DFT results

[GGA-PBEsol] OsRu2Pd4 [C2/m, no. 12]: bulk elastic modulus = 266 GPa
[GGA-PBEsol] KRhSeS [C2/m, no. 12]: bulk elastic modulus = 64 GPa